We ran r²SCAN on calcium copper platinum oxide (CaCuPt2O6) [Cmmm, #65] and found that its E_f is -1.3 eV per atom.